HISS predicts that Fr2CsRbPt2H4 in Amm2 has a volume per atom of 26.6 Å³ per atom.